{"compound": "cubic TiN (titanium(III) nitride)", "space_group": "Fm-3m, No. 225", "system": "close-packed ledge of type B (triangular microfacet) on the (111) surface, N-terminated,, (553) vicinal, 11.2 Å terraces, step height 1 layer, no reconstruction, 2nd-lowest-energy edge termination (PBEsol, midpoint μ), min. CN = 2 at N, N excess 0.33 atoms/period vs bulk + terraces", "method": "DFT (PBEsol)", "remark": "such dipoles came out smaller than the few measured ones", "step dipole per period along the edge (positive values lower the work function) [D]": -0.148}
{"compound": "Pca2_1 ZrO2:Ca with 3.12% Ca on the cation sublattice and 1.56% compensating plus 1.56% uncompensated V_O on the O sublattice", "system": "no applied stress, one quasirandom Zr31CaO62 supercell, single-domain homogeneous reversal by way of the T phase (P4_2/nmc)", "method": "DFT (LDA)", "remark": "not checked against measurements", "ferroelectric switching barrier [meV per formula unit]": 35.3, "energy difference between the reversed and initial states at fixed dopant positions [meV per formula unit]": 21.0, "P_sp (half the switching charge along c) [μC/cm²]": 51.1}
{"compound": "monoclinic AgCuO2", "space_group": "C2/m, No. 12", "system": "r2SCAN-optimized geometry with lattice parameters b < c < a", "method": "r2SCAN with spin–orbit coupling + Boltzmann transport with a constant mean free path", "remark": "the same calculation in r2SCAN missed its lab check; its Fermi surface is small, so slight doping could change this greatly; it has a gap, or nearly one, in some functional, so may be no metal; the lattice has imaginary phonons at 295 K in one or more functionals; so anisotropic that a polycrystal's value can lie far from the mean", "single-band carrier concentration at 295 K from the absolute value of the mean R_H [×10²² cm⁻³]": 0.282, "Hall mobility at 295 K divided by the mean free path in nm [cm²/(V s)]": 1.27}
{"compound": "Co(CO)2* dissociation into Co(CO)* and CO* on the Co/Si-terminated CoSi2(110) surface", "method": "RPBE//rev-vdW-DF2", "remark": "no saddle was found on the path", "energy barrier of the proposed pathway from the adsorbed reactant [eV]": 0.22}